Simulation summary

Within DD-r2SCAN, Te at the O position (Te_O) in monoclinic ZrO2 (O site with 4 Zr ligands, mean bond length 2.21 Å, net spin moment 1 μB when the charge is +3 and 0 μB when it is +2, metastable geometry at charge +2) (remark: it has rearranged away from the named sites; one charge is never the lowest (negative U); the host also self-traps holes; such barriers missed their lab check, and real ones can be far lower) is found to have a ΔEb for hole capture, q = +2 (classical, from potential energy curves along the configuration coordinate) of 0.87 eV and a Marcus activation energy for hole capture by the defect in charge state +2 of 0.47 eV.
Within r2SCAN+rVV10 on rescaled rev-vdW-DF2 geometries, N in place of one Ti atom 4.5 Å below the Si-terminated C49-TiSi2(021) surface (axes a < c < b, N relaxes off the site) (remark: the same calculation in rev-vdW-DF2 missed its lab check on pure metals; the real surface would probably be partly covered by its own adatoms) is found to have a substitutional impurity formation energy (μ_N set by gaseous NH3 minus 3/2 H2, μ_Ti by bulk solid Ti) of 4.00 eV.
Within rev-vdW-DF2//r2SCAN+rVV10, the reaction H(surface) + HI(g) → I(surface) + H2(g) on Si(100)-(2×1):H (one H on each dimer atom) with 1.7 H per nm² replaced by I (lateral cell area of 1.18 nm²) (remark: r2SCAN+rVV10 missed its lab check on metals) is found to have an average reaction energy from zero to this coverage of -0.96 eV and a ΔEr averaged over the coverage interval starting at 0.8 nm⁻² and ending at this coverage of -0.96 eV.
An O atom (bonded to 2 Ga and 1 Zn; 2.68 Å from the defect) at an O vacancy (charge +2; the missing O was bonded to 1 In and 2 Ga; nearest metals Ga at 2.2 Å, In at 2.3 Å, Ga at 2.4 Å, Ga at 3.4 Å and Zn at 3.5 Å) in amorphous In-Ga-Zn oxide (In:Ga:Zn = 2:3:1) was studied in DFT-r2SCAN (remark: not checked against measurements; a learned potential made the glass; without the cell's charged background, about 0.2 eV higher per unit of positive charge; with the core hole its sign may differ), where its O 1s BE shift (initial state only) vs. mean O BE of the defect-free film equals -0.21 eV and its initial-state O 1s core-level shift (CLS) from the same atom's binding energy in the pristine structure equals 0.36 eV.
The reaction N-AlMe2* + N → N-AlMe(CH2)* + NH (hydrogen abstraction by a radical; following N-H* + AlMe3 → N-AlMe2* + CH4; the grafted Al is bonded to one N and one NH2 of the surface) on (NH2 + H)/AlN(10-10) at a coverage of one NH2 on each surface Al and one H on each surface N (periodic cell with a 0.93 nm² cross section) was studied in r2SCAN+rVV10, where its saddle-point distance R(N···H) of the bond formed in the reaction equals 1.19 Å, its TS bond length of the scissile C-H bond equals 1.48 Å and its lower bound on the imaginary frequency of the transition state equals 1048 cm-1.
Within ωB97M-V//ωB97X-D3(BJ), gaseous SeHF (name: fluorohydridoselenium) is found to have a Se 4p AO contribution to the ionized MO (vertical ionization) of 89 %, a F 2p AO contribution to the ionized MO (vertical ionization) of 10 % and an rms radius of the orbital vacated by ionization without geometry relaxation of 1.4 Å.
Within HSE06 (relaxed in HSE06), the peroxide state of self-trapped holes (charge +2) in amorphous In-Zn oxide with cation ratio In:Zn = 1:1 (average over sites at the VBM) (remark: a learned potential made the glass; not checked against measurements, and a related check on crystals missed; the sites that gave a value needn't be typical) is found to have a (2+/+) CTL below the CBM of 0.70 eV and a (2+/+) CTL above the VBM of 1.34 eV.
Within rev-vdW-DF2, the AlCl adlayer on the Al-terminated Al3Ti(110) surface (simulation cell of 1.4 nm² in the surface plane) (remark: not checked against measurements; the surface itself rearranges) is found to have a mean adsorption energy per adsorbate at 8.6 per nm² (negative values mean binding) of -1.89 eV and a mean adsorption energy per adsorbate at 11.4 per nm² (negative values mean binding) of -1.67 eV.
Within DFT-r2SCAN, interstitial H in non-crystalline In-Ga oxide of metal ratio In:Ga = 2:1 (net charge -1, H bridging three In atoms at 1.96, 1.98 and 2.31 Å, minimum H–O separation 2.47 Å) (remark: a learned potential made the glass; this method's wavenumbers just missed their lab check) is found to have a highest harmonic vibrational frequency of H of 1228 cm-1 and a net charge on H by Bader partitioning of -0.49 e.
Within DFT-PBEsol, diffusion of the Al vacancy along the coincidence interface of CoAl(110) with Si-terminated 3C-SiC(111) (8:11 heterointerface supercell, azimuthal angle 12.4°, misfit strain of 3.1% and -3.3% accommodated in SiC) (remark: the same calculation in r2SCAN missed its lab check; an idealized interface; not relaxed in its magnetic state; a lower path may exist; the interface was relaxed in a higher electronic state) is found to have a ΔEm ([001]) of 2.28 eV, a ΔEm ([1-10]) of 2.56 eV, an excess migration barrier over bulk for the easiest direction of -0.07 eV and a migration barrier in the easiest direction minus the bulk's, plus the segregation energy of -1.05 eV.
Within RPBE//rev-vdW-DF2, the reaction Al(N(CH3)2)(EtCp)* → Al(N(CH3)2)* + (EtCp)* on Al-terminated RuAl(100) (remark: this method puts whole depositions too far uphill) is found to have a reaction energy with each species adsorbed separately of 0.05 eV.
CH4 adsorbed on Ni/Si-terminated NiSi(010) (axes b < a < c) was studied in optB88-vdW//rev-vdW-DF2 (remark: the same calculation in rev-vdW-DF2 missed its lab check on binding energies), where its harmonic free energy of adsorption at 10 Pa and 200 °C equals 0.63 eV, its harmonic free energy of adsorption at 10 Pa and 300 °C equals 0.78 eV and its harmonic free energy of adsorption at 10 Pa and 400 °C equals 0.93 eV.
Within ωB97M-V//ωB97X-D3(BJ), the gas-phase ion-pair formation e⁻ + Al(allyl)Me2 → AlMe2⁺ + allyl⁻ + e⁻ (remark: not checked against measurements) is found to have a thermochemical threshold at 0 K of 8.54 eV.
RuSi in Pm-3m, cubic was studied in DFT-r2SCAN, where its E_f equals -0.6 eV per atom. In experiments on RuSi (phase not stated), the formation enthalpy is -67 kJ/mol (298 K).
The reaction [C2H3O2]* + Ru(tmm)(CO)3 → [C2H3O2]Ru(tmm)(CO)2* + CO (Ru(tmm)(CO)3 = tricarbonyl(trimethylenemethane)ruthenium) at a full inhibitor layer of acetic acid (bound by AcOH + OH* → C2H3O2* + H2O; 4.1 per nm²) on amorphous MoO3 with 4.1 OH per nm² (a model of molybdenum's native oxide) (1.46 nm² cell, gas at 10 Pa) was studied in transition-state theory on r2SCAN+rVV10 (remark: not checked against measurements; a structure isn't fully relaxed; from a constrained structure, not a true saddle; one patch of a glass that a learned potential made; the reference layer relaxed to a lower form; with estimated vibrations), where its log10(net TOF / s⁻¹) at 150 °C, without competing reactions equals -15.5, its log10(net TOF / s⁻¹) at 250 °C, without competing reactions equals -12.6 and its log10(net TOF / s⁻¹) at 350 °C, without competing reactions equals -10.7.
Within DFT-r2SCAN, an O vacancy near the interface of SiO2 on the polar faces of 4H-SiC (0.9 Å into the amorphous SiO2 from interface 1, the Si face, (0001), of 4H-SiC against SiO2, total charge 0, reaction: Si-Si + H2O → Si-OH + H-Si) (remark: one path at one site in one model; the bonds that change differ from those named; an end point may not be fully relaxed; not checked against measurements) is found to have an EIS − E(site⁰) − E(H2O, gas) of -0.38 eV and a ΔEFS vs. neutral site + H2O(g) of -0.63 eV.
Within HSE06 on r2SCAN+rVV10 geometries, layered hexagonal AlN doped with 8.33 cat% Sc, held flat (epitaxial constraint: wurtzite-phase (0001), biaxial strain -3%, single quasirandom configuration, Al44Sc4N48) (remark: not checked against measurements) is found to have a relative energy with respect to the wurtzite film of 637.7 meV per formula unit.
The reaction [C4H9S]* + MoO2Cl2 → Cl* + [C4H9S]MoO2Cl at a full inhibitor layer of butanethiol (bound by BuSH + OH* → C4H9S* + H2O; 3.3 per nm²), less one molecule per cell, on a-HfO2 with an OH site density of 6.7 sites/nm² (cell footprint 1.19 nm², gas pressure set to 10 Pa) was studied in transition-state theory on rev-vdW-DF2//r2SCAN+rVV10 (remark: not checked against measurements; from a constrained structure, not a true saddle; one patch of a glass that a learned potential made; the constraint may raise the top; with estimated vibrations), where its Arrhenius activation energy for reaction from the adsorbed state (400 °C) equals 0.39 eV, its base-10 logarithm of the unimolecular rate constant from the adsorbed state in s⁻¹ at 400 °C equals 10.3, its log10 of the backward rate constant (s⁻¹) at 400 °C equals 12.4 and its base-10 logarithm of the reactive sticking coefficient, 400 °C equals -0.7.
A native N interstitial adjacent to Al at the Ga position (N_i–Al_Ga) in α-GaN (charge +1, spin 1, about Cs symmetry, nucleus: N with 1 N at 1.26 Å, 1 Al at 1.90 Å and 1 Ga at 1.98 Å, part of the defect, 1.26 Å from the atom with the most spin) was studied in r2SCAN on HSE06 geometries, where its ¹⁴N quadrupole coupling constant e²qQ/h equals -0.96 MHz and its Voronoi atomic spin population ρ equals 0.791 electrons.
Within HISS, a Ga vacancy containing 3 extra H near the interface of an amorphous HfO2 film on amorphous InGa3Zn2O8 (3.0 Å into the a-InGa3Zn2O8 from interface 1) (remark: one site in one model; a metastable level in HSE06; includes a wider rearrangement of the stack; an unsure charge correction; the same calculation in HSE06 missed its lab check) is found to have a +3/+2 trap level above the valence band edge of amorphous InGa3Zn2O8 of 2.49 eV and a +2/0 trap level above the valence band edge of amorphous InGa3Zn2O8 of 1.92 eV.
Within RPBE//r2SCAN+rVV10, the reaction C(CH3)3* → H* + CH2C(CH3)2(g) (β-hydride elimination; the group's β H atom goes to a surface Ge atom that is two bonds from its site) at the two atoms of one dimer (Ge-C(CH3)3 and Ge-H) on Ge(001)-(2×1) with no spectator adsorbates around the reaction site (2.56 nm² slab cell) (remark: not checked against measurements) is found to have a ΔE‡ of 1.87 eV and a reverse activation energy from the adsorbed products of 1.00 eV.
A vacancy of Si in Si2N2O in Cmc21 (net spin 1 μB at charge +1 and 0 μB at charge 0) was studied in DFT-HSE06 (remark: such barriers missed their lab check, and real ones can be far lower), where its ΔEb for hole capture, q = 0 (classical, from potential energy curves along the configuration coordinate) equals 0.03 eV and its Marcus activation energy for hole capture by the defect in charge state 0 equals 0.01 eV.
Within scalar-relativistic ωB97M-V, an isolated pair of neutral Sr and In atoms (lowest electronic state found, head-on collision, by centre-of-mass energy) (remark: not checked against measurements) is found to have a r_min at 1 eV of 2.571 Å, a r_min at 3 eV of 2.250 Å, a r_min at 10 eV of 1.877 Å, a r_min at 30 eV of 1.539 Å, a r_min at 100 eV of 1.200 Å and a r_min at 300 eV of 0.933 Å.
Within DFT-r2SCAN, an Ir(211) slab in Fm-3m, cubic (15.7 Å thick slab, relaxed (1×1) surface, cleaved between atomic layers 0.78 Å apart, Ir atom 0.72 Å below the topmost atom) is found to have an outward displacement from the ideal bulk position of -0.08 Å, a lateral displacement relative to the bulk-terminated position of 0.01 Å, a partial charge from Bader analysis of -0.01 e and a nearest-neighbor Ir-Ir distance of 2.629 Å.